Calculated properties

According to r2SCAN meta-GGA, Zr₃S₄ (Cmmm) has an unscreened Drude plasma energy of 5.10 eV, a smallest principal value of unscreened ħω_p of 4.58 eV, a lowest plasmon frequency of 20.30 eV, a −ε′/ε″ (633 nm) of 1.4, an α_s (opaque sample) of 37 % and a visible light transmission (VLT) through a 10 nm film of 65 %.